Simulation summary

crystal & symmetry & case & theory & remark & result \\
\hline
bare β-Si3N4(10-10) & - & C atom (in C2H5Zn; bonded to 2 H, C and Zn) of reacted ZnEt2 (split into C2H5Zn (on N) and C2H5 (on Si)), coverage 0.76 per nm² & r2SCAN+rVV10 & other products may be lower & shortest bond length C-H 1.09 Å; longest bond length C-H 1.10 Å; bond length C-C 1.53 Å; bond length C-Zn 1.94 Å; height above the adsorbate-free surface's top heavy atom 3.2 Å \\
wurtzite Al0.75Sc0.25N with Zr on 6.25% of the cation sites and compensating vacancies on 2.08% of the cation sites & - & (0001) film at -2% biaxial strain, one quasi-random Al32Sc12Zr3N48 cell, uniform polarization reversal through the layered hexagonal structure & DFT-r2SCAN & the same calculation in r2SCAN+rVV10 missed its lab check; real films switch at far lower fields & intrinsic coercive field from the path's steepest slope (forward) 28.4 MV/cm; intrinsic coercive field from the path's steepest slope (backward) 28.2 MV/cm \\
cubic BN (F-43m) with C on 3.12% of the B sites (2.7×10²¹ cm⁻³) & - & periodic array of neutral dopants, at the undoped r2SCAN lattice, site symmetry 3m, no spin-orbit coupling & DFT-r2SCAN & not checked against measurements & shift on doping of the lowest level into which the valence band edge splits (minority spin) -0.913 eV; spectral weight of the lowest level into which the valence band edge splits (minority spin) 9 %; shift on doping of the second-lowest level into which the valence band edge splits (minority spin) -0.066 eV; spectral weight of the second-lowest level into which the valence band edge splits (minority spin) 65 %; shift on doping of the third-lowest level into which the valence band edge splits (minority spin) 0.488 eV; spectral weight of the third-lowest level into which the valence band edge splits (minority spin) 23 % \\
amorphous In-Ga oxide (In:Ga = 1:5) & - & In atom (bonded to 6 O at 2.07 to 2.29 Å), defect-free, quenched sample 8 & DFT-r2SCAN & such values missed their lab check, which had only other elements; a learned potential made the glass & quadrupole coupling C_Q of ¹¹⁵In -257 MHz; field-gradient asymmetry η 0.89 \\
amorphous In-Ga-Zn oxide (In:Ga:Zn = 2:1:1) & - & O atom (bonded to 2 In, 1 Ga and 1 Zn at 1.93 to 2.44 Å), defect-free, quenched sample 8 & HSE06 on r2SCAN geometries & such values missed their lab check; a learned potential made the glass & quadrupole coupling C_Q of ¹⁷O -3.62 MHz \\
beta-gallium sesquioxide & C2/m, #12 & Be$_{Ga}$-Zr$_{Ga}$, charge +1, spin 1/2, on the Ga site with 4 O at a mean 1.84 Å and the Ga site with 6 O at a mean 2.00 Å, about C1 symmetry, nucleus: O with 1 Be at 1.61 Å and 2 Ga at 1.83 to 1.95 Å, 2.67 Å from the atom with the most spin & DFT-HSE06 & - & principal ¹⁷O hyperfine value (smallest in size) 1.16 MHz; principal ¹⁷O hyperfine value (middle in size) 1.35 MHz; principal ¹⁷O hyperfine value (largest in size) -10.5 MHz; core-polarization part of the isotropic ¹⁷O hyperfine coupling 3.03 MHz \\
single Ru adatom at a square-microfacet (A-type) step on Ru(0001) with Ni occupying every third site along its edge & - & - & transition-state theory on r2SCAN+rVV10 with PBEsol's prefactor & this method missed its lab check on barriers; the program warned about an electronic state; functionals disagree on its spin; the slab's magnetism may be an artefact; the added element's arrangement is assumed & rate per path of hopping along the step's foot (25 °C) 1.2e-08 s⁻¹; rate per path of hopping along the step's foot (100 °C) 0.00019 s⁻¹; rate per path of hopping along the step's foot (250 °C) 11 s⁻¹; rate per path of hopping along the step's foot (400 °C) 5000 s⁻¹ \\
heavily sulfur-doped BAs (F-43m, 1.1×10²¹ dopant atoms/cm³ on 3.12% of the arsenic sites) & - & neutral dopant in a -43m configuration, repeated periodically, cell clamped at the dopant-free r2SCAN lattice & DFT-r2SCAN & not checked against measurements & mean nearest-neighbor distance of S 2.036 Å; displacement of S from the lattice site 0.00 Å; mean nearest-neighbor distance of the replaced atom in the undoped host 2.072 Å \\
3C-carborundum & F-43m, #216 & Cu$_{Si}$ center, 3C polytype, charge -2, spin 1/2, about C1 symmetry, nucleus: C with 3 Si at 1.81 to 1.84 Å and 1 Cu at 2.01 Å, 2.01 Å from the atom with the most spin & PBEsol on HSE06 geometries & - & isotropic ¹³C hyperfine coupling a 21.0 MHz; axial ¹³C hyperfine coupling b (A∥ = a + 2b) 13.6 MHz; net spin on the atom (in its Voronoi cell) 0.145 electrons \\
fourth transition state in the aqueous cleavage of the Si-Si bond of SiF3-Si(OH)3 (a cluster model of silicon) by HF2⁻ & - & 3 further explicit waters, etchant at 1 mol/L, associative path; at this point: 2 H transfers & ωB97M-V/SMD//B3LYP-D4 & - & intrinsic atomic orbital charge on the central Si 2.10 e; intrinsic atomic orbital charge on the leaving Si 1.00 e \\
clean Mo(110) single-crystal surface & - & ordered monolayer of the sulfonic acid C6H6O3S (R-SO3H → RSO3* + ½ H2, R = phenyl), packing density 3.58 molecules/nm², 1 per supercell & r2SCAN+rVV10 on rev-vdW-DF2 geometries & this kind of calculation missed its lab check; such changes were mostly too negative & change in work function on coating -2.92 eV \\
EtOH adsorbed on Ge(100)-(2×1), with one SH and one H on each dimer, and every SH on the same side of the row & - & coverage 0.78 per nm², intact & r2SCAN+rVV10 & not checked against measurements & adsorption energy (negative if bound) -0.56 eV \\
reaction IrO(MeCp)* → IrO* + (MeCp)* on Ir(100) & - & - & r2SCAN+rVV10//rev-vdW-DF2 & this method puts whole depositions too far uphill; an adsorbate's ring lies on the surface, and has nearly left its metal & reaction energy (each species adsorbed separately) -1.43 eV \\
atomic F adsorbed on Pt(111) & - & - & detailed balance with unit sticking on RPBE//rev-vdW-DF2 & the same calculation in rev-vdW-DF2 missed its lab check on binding energies & log10 of the desorption rate constant in s⁻¹ (200 °C) -13.8; log10 of the desorption rate constant in s⁻¹ (300 °C) -8.9; log10 of the desorption rate constant in s⁻¹ (400 °C) -5.5 \\
hydroxylated α-cristobalite SiO$_{2}$(101) with 4.9 single silanols per nm² & - & reaction O-H* + MgCp2 → O-Mg(C5H5)* + CpH (first ligand exchange), 1.63 nm² simulation cell & RPBE//r2SCAN+rVV10 & r2SCAN+rVV10 missed its lab check on barriers & activation barrier (largest rise from a minimum to a saddle) 0.39 eV \\
(100) surface of Si$_{0.5}$Ge$_{0.5}$, reconstructed p(2×2) with buckled dimers and initially bare, after adsorbing 8.2 Br per square nanometre & - & in-plane supercell area: 1.23 nm2 & rev-vdW-DF2//r2SCAN+rVV10 & a rebuilt layer, which a real surface needn't reach; one random arrangement of the alloy; r2SCAN+rVV10 missed its lab check on level shifts & shift of the vacuum level from the unmodified surface (against the potential deep in the slab) 0.33 eV \\